DFT results

According to ωB97X-D3(BJ), the product complex of the gas-phase abstraction TiCpCl3 + SiH3 → TiCpCl2 + SiH3Cl (doublet state) has a Ti–Cl separation for the bond that undergoes scission in the reaction of 2.57 Å, a bond order (Mayer) of the Ti–Cl bond broken on going from reactants to products of 0.38, a Si–Cl distance (bond formed in the reaction) of 2.11 Å and a Si-Cl Mayer bond order (bond formed by the reaction) of 0.90.

According to ωB97X-D3(BJ), the gas-phase conversion of TiCl4 to Ti(NH2NH)Cl3 via protonolysis by N2H4 with release of HCl has a length of the reacting Ti–Cl bond in the first reactant of 2.16 Å, a Mayer bond order of the first reactant's reacting titanium–chlorine bond of 1.20, an atomic charge of Ti in the first reactant from Hirshfeld population analysis of 0.42 e, a H–N bond length (reacting bond, second reactant) of 1.02 Å and a Mayer bond order of the second reactant's reacting hydrogen–nitrogen bond of 0.99.

According to ωB97X-D3(BJ), gaseous TiCl2Br2⁺ (doublet, cation of: dibromodichlorotitanium) has a central atom–ligand distance d(Ti–Cl) of 2.104 Å, a central atom–ligand distance d(Ti–Br) of 2.373 Å, a ∠Br–Ti–Br of 76 deg, a θ_Br-Ti-Cl of 115 deg and a ∠Cl–Ti–Cl of 115 deg.

At the PBE0-D3(BJ) level, gaseous TiCl3(OEt) shows a Ti-Cl bond length (central atom to ligand) of 2.190 Å, a Ti-O bond length (central atom to ligand) of 1.716 Å, an IAO charge on the central Ti of 1.26 e and a Bader charge of the central Ti atom of 2.14 e.